Within DFT (PBEsol), a neutral Hg interstitial in BaHg (Pm-3m) (32-atom cell, Ba-rich) is found to have a defect formation enthalpy ΔHf of 2.16 eV. Within DFT (PBE), a neutral Hf vacancy (site 1 of 2) in Hf2MoWO10 (Cm) (28-atom cell, from the pure elements) (remark: doubtful: it includes the strain energy of another functional's geometry) is found to have a defect formation enthalpy ΔHf of 13.93 eV.